Computed values

DFT (r2SCAN) gives a slab cut parallel to the (101) plane of HfPt₂ (approximately 13 Å in thickness, {301}-oriented in the parent tetragonal frame, palladium in place of the outermost platinum) a vacuum work function of 4.44 eV.

DFT-PBEsol predicts that a slab cut parallel to the (101̄1) plane of Ti₂Ta (thickness ~9 Å, Hf replacing the outermost Ti atoms) has a vacuum work function of 4.50 eV.

WC predicts that the (110) surface of Mg₃PtAu₂ (No. 123) (6.7 Å thick) has a vacuum work function of 3.85 eV.

hybrid DFT (HSE06) gives the (112̄0) surface of TaW₂MoN₄ (No. 187) (5.7 Å thick) a vacuum work function of 3.97 eV.

BEEF-vdW predicts that the (0001) surface of Ta₂Co₃Au₂ (No. 166) (13.3 Å thick) has a vacuum work function of 5.03 eV.

DFT (r2SCAN) predicts that the (110) surface of CrCo₂Ge (No. 225) (8.0 Å thick) (remark: doubtful) has a vacuum work function of 4.46 eV.

DFT-PBEsol predicts that the (112̄0) surface of MgIn₆Sn₂ (No. 164) (7.8 Å thick) has a vacuum work function of 3.98 eV.

hybrid DFT (HSE06) gives the (100) surface of La₂Ni₂Sn (No. 127) (11.2 Å thick) (remark: doubtful) a vacuum work function of 2.33 eV.

DFT-PBEsol gives a gallium atom occupying a nickel lattice site in a sheet of Sn₂NiF₆ (1/4 substitution) a vacuum work function of 4.75 eV.

hybrid DFT (HSE06) gives the (001) surface of MgSc₆Ir₅ (No. 71) (20.6 Å thick) a vacuum work function of 3.72 eV.

DFT-PBEsol gives the (101̄0) surface of VRu₃ (No. 194) (14.0 Å thick) a vacuum work function of 4.81 eV.

BEEF-vdW gives the (100) surface of V₃Ru₄Ni (No. 139) (6.3 Å thick) a vacuum work function of 5.00 eV.